Computed values

[DFT (r2SCAN)] (001)-oriented LaAgZn2 surface (Pnma, No. 62), 10.2 Å thick layer: calculated bandgap = 0.00 eV
[DFT (r2SCAN)] RbBaHgBi (F-43m, No. 216): calculated bandgap = 0.94 eV
[DFT (LDA)] Cu2HgGeS2Se2 (Fmm2), (110) surface, 5.6 Å film: calculated bandgap = 0.97 eV
[HISS] FeCo7 (P-6m2): calculated bandgap = 0.00 eV
[DFT (LDA)] (11-20)-oriented Ga2AlB2As5 surface (R3m, No. 160), 5.6 Å thick layer: calculated bandgap = 0.00 eV
[v2-sregTM] (110)-oriented Pd4Au4Bi surface (I4/mmm, No. 139), 12.3 Å thick layer: calculated bandgap = 0.00 eV
[hybrid DFT (HSE06)] (001)-oriented Ag2SeO4 surface (Fddd, No. 70), 12.5 Å thick layer: calculated bandgap = 2.58 eV
[HSE12] MnNiV2O7 (C2, No. 5) (remark: not the ground state): calculated bandgap = 2.33 eV
[hybrid DFT (HSE06)] Zn2Mg2S3Se (Pmm2, No. 25): calculated bandgap = 3.32 eV
[hybrid DFT (HSE06)] (11-20)-oriented Sr2PdAl surface (R3m, No. 160), 17.4 Å thick layer: calculated bandgap = 0.00 eV
[PBEsol+DMFT] Ir2CoPt (P4mm), (110) surface, 5.7 Å film: calculated bandgap = 0.00 eV
[LDA (VWN)] Sc6Zn5Sn (Cmmm, No. 65): calculated bandgap = 0.00 eV
[r2SCAN+SOC] Y12SiGeTe6Se4 (C2/m, No. 12): calculated bandgap = 0.00 eV
[DFT (PBEsol)] (11-20)-oriented Pb3Se2Te surface (P-3m1, No. 164), 8.8 Å thick layer: calculated bandgap = 0.91 eV
[HISS] Rb4SSe (P4/mmm, No. 123): calculated bandgap = 3.12 eV
[HSE12] FeCr2Se4 (C2/m, No. 12): calculated bandgap = 1.00 eV